formula	system	theory	remark	ΔE vs. AbC AcB stacking [meV per unit cell]	spacing of the atomic planes bounding the van der Waals gap [Å]
midpoint configuration between AbC AcB and AbC BaC in antiparallel-stacked bilayer SnSe2	ε_xx = ε_yy = -2%, atomic planes listed from the bottom, A/B/C for anions and a/b/c for cations	optB86b-vdW	not checked against measurements; sensitive to the choice of valence shells	21.08	3.128